First-principles data

Crystal & Space group & System & Functional & Remark & ²⁷Al Fermi contact coupling A_iso [MHz] & Axial hyperfine coupling constant b of ²⁷Al with A∥ = a + 2b [MHz] \\
\hline
wurtzite AlN & - & Al(N) center, charge +3, spin 1/2, about C1 symmetry, nucleus: Al with 3 N at 1.79 to 1.94 Å and 1 Al at 2.31 Å, 2.31 Å from the atom with the most spin & DD-PBE0 on HSE06 geometries & this charge is never the stable one; the isotropic part lacks core polarization & 111 & 22.8 \\
α-Al2O3 & R-3c & vacancy of O next to a vacancy of O, charge -1, spin 1/2, about Ci symmetry, nucleus: Al with 5 O at 1.88 to 1.98 Å, 2.86 Å from the atom with the most spin, mean of 2 alike & PBEsol on HSE06 geometries & the isotropic part lacks core polarization & 54.4 & 2.11 \\